hybrid DFT (HSE06) run on Fe2Pd2Al (R-3m) finished: formation energy = -0.52 eV per atom
DFT-PBEsol run on Cs2CuAuCl6 (I4/mmm) finished: formation energy = -1.17 eV per atom
rev-vdW-DF2 run on ScNbGe (P4/nmm) finished: formation energy = -0.62 eV per atom
r²SCAN+SOC run on Na3LuBr6 (R3) finished: formation energy = -2.02 eV per atom
PET-OMat-S (machine-learned potential) run on Ge2BiGaSe5 (Cm) finished: formation energy = -0.29 eV per atom
DFT-PBEsol run on Co3Al2 (R-3m) finished: formation energy = -0.27 eV per atom
rev-vdW-DF2 run on Pt2CuSi (P4/mmm) (remark: doubtful: it includes the strain energy of another functional's geometry) finished: formation energy = -0.29 eV per atom
DFT (LDA) run on InAl2NAs2 (Cm) finished: formation energy = -0.50 eV per atom
DFT-PBEsol run on Mg3ZnSn2O8 (R-3m) finished: formation energy = -2.10 eV per atom
RPA@r²SCAN run on ordered ZnSe0.5Te0.5 (P4/mmm) finished: formation energy = -0.39 eV per atom
hybrid DFT (HSE06) run on Ti4GeC2Sb (P-6m2) (remark: doubtful: it includes the strain energy of another functional's geometry) finished: formation energy = -0.85 eV per atom
DFT (LDA) run on Mo2CoB2 (Immm) (remark: doubtful: it includes the strain energy of another functional's geometry) finished: formation energy = -0.57 eV per atom
DFT (r2SCAN) run on Al3As2Sb (Cmc21) finished: formation energy = -0.48 eV per atom
hybrid DFT (HSE06) run on YZrAl6 (P-6m2) (remark: doubtful: it includes the strain energy of another functional's geometry) finished: formation energy = -0.47 eV per atom
DFT (r2SCAN) run on ordered LaIn0.5Ga0.5 (Fm-3m) finished: formation energy = -0.61 eV per atom
optB88-vdW run on BaAu2SnSe4 (I222) (remark: doubtful: it includes the strain energy of another functional's geometry) finished: formation energy = -0.69 eV per atom